DFT (r2SCAN) run on the (311) twin boundary in β-Ga2O3 (remark: a lower structure may exist) finished: r_min(Ga–Ga) = 2.91 Å, smallest Ga-O interatomic separation = 1.80 Å, r_min(O–O) = 2.49 Å